We ran derived from G₀W₀@HSE06 on AlTa3O9 in C2/c and found that its G₀W₀ quasiparticle gap opening relative to HSE06 is 1.14 eV.

When tetragonal Bi2ClLaO4 in #123 is calculated with derived from G₀W₀@HSE06, the G₀W₀ quasiparticle gap opening relative to HSE06 is 0.65 eV.